Within hybrid DFT (HSE06), neutral Va_Si in BaCuSi in P4/nmm (24-atom supercell) is found to have a DOS near EF (about ±0.4 eV) of 0.439 states/eV per atom.